DFT results

Task: estimate the r2SCAN result for a (101̄2) slab of Ca₅Bi₃O (P6₃/mcm, #193).
Answer: IP 3.83 eV

Q: What does r2SCAN give for a (011̄2) slab of CaPdF₆ (R3̄, #148)?
A: The IP is 8.90 eV.

Q: What does r2SCAN+rVV10 give for a (110) slab of half-Heusler LiMgSb?
A: The IP is 4.63 eV.

Task: estimate the r2SCAN result for a (102̄) slab of scandium disilicate (P2₁/c, #14).
Answer: IP 7.40 eV

Task: estimate the r2SCAN result for a (001) slab of sodium strontium orthoborate (P2₁/c, #14).
Answer: IP 3.83 eV

Q: What does r2SCAN give for the (010) surface of HgO2 (Pbca)?
A: The IP is 5.26 eV.

Task: estimate the r2SCAN+rVV10 result for a (010) slab of Ga₃AsTe₃ (Cm, #8).
Answer: IP 5.13 eV

Task: estimate the r2SCAN result for a (010) slab of CuGeAsTe (Pca2₁, #29).
Answer: IP 4.47 eV

Task: estimate the r2SCAN+rVV10 result for a (011̄2) slab of BaCoO₂ (P3₁21, #152).
Answer: IP 3.06 eV

Task: estimate the r2SCAN result for a (100) slab of Ca₂NdNbO₆ (P2₁/c, #14) (remark: 4f levels left out).
Answer: IP 5.79 eV

Task: estimate the r2SCAN result for a (111̄) slab of La₂CuS₄ (P2₁/c, #14).
Answer: IP 4.91 eV

Task: estimate the r2SCAN result for a (210) slab of ordered Mg₀.₂Cd₀.₈Te (I4̄, #82).
Answer: IP 5.64 eV

Task: estimate the r2SCAN result for a (010) slab of BeSnAsP (Cc, #9).
Answer: IP 5.24 eV

Task: estimate the r2SCAN+rVV10 result for the (001) surface of NdBiOS2 (P4/nmm) (remark: 4f levels left out).
Answer: IP 5.22 eV

Task: estimate the r2SCAN result for the (110) surface of Pb3O4 (P42/mbc).
Answer: IP 5.22 eV

Task: estimate the r2SCAN result for a (010) slab of CsErFeSe₃ (Cmcm, #63) (remark: 4f levels left out).
Answer: IP 1.90 eV

Q: What does r2SCAN give for a (100) slab of NaCdGeAs₂ (P1̄, #2)?
A: The IP is 3.38 eV.

Q: What does r2SCAN give for the (101) surface of CaZnO2 (Pnma)?
A: The IP is 4.64 eV.

Task: estimate the r2SCAN result for a (111) slab of AlWCl₈ (Cmcm, #63).
Answer: IP 6.34 eV

Task: estimate the r2SCAN+rVV10 result for a (001) slab of Rb₂Ba₆Sb₅HO (I4/mcm, #140).
Answer: IP 2.06 eV

Q: What does r2SCAN give for the (110) surface of SrMg3SiN4 (I41/a)?
A: The IP is 2.63 eV.

Q: What does r2SCAN give for a (011̄2) slab of Ti₂V₄O₉ (P3̄c1, #165)?
A: The IP is 3.90 eV.

Q: What does r2SCAN give for the (130) surface of Mg2ZnO3 (Immm)?
A: The IP is 5.03 eV.

Q: What does r2SCAN+rVV10 give for a (110) slab of zinc cyanamide (I4̄2d, #122)?
A: The IP is 6.28 eV.

Task: estimate the r2SCAN+rVV10 result for a (010) slab of HgZn₂S₃ (Fdd2, #43).
Answer: IP 6.14 eV

Q: What does r2SCAN give for a (103̄) slab of mercurous nitrate (P2₁, #4)?
A: The IP is 7.23 eV.

Task: estimate the r2SCAN result for a (100) slab of monoclinic SrBiO₃.
Answer: IP 3.99 eV

Task: estimate the r2SCAN result for the (100) surface of Na2Se2O7 (P-1).
Answer: IP 7.98 eV

Q: What does r2SCAN+rVV10 give for a (100) slab of Y₂TeSe₂ (Pnma, #62)?
A: The IP is 5.61 eV.

Task: estimate the r2SCAN+rVV10 result for the (100) surface of BaMg2S3 (C2/m).
Answer: IP 4.69 eV

Task: estimate the r2SCAN+rVV10 result for a (001) slab of HgCdPI (Pmma, #51).
Answer: IP 5.66 eV

Task: estimate the r2SCAN+rVV10 result for a (010) slab of lithium tetrabromopalladate(II) (Cmce, #64).
Answer: IP 5.92 eV